{"compound": "Y₂In₂Se", "space_group": "R3̄m", "method": "r²SCAN", "ρab (phonon-limited, 300 K) [μΩ cm]": 42.35, "c-axis electron-phonon resistivity at room temperature [μΩ cm]": 28.84, "electron-phonon interaction constant lambda": 0.241, "electron mean free path at room temperature [nm]": 11.60}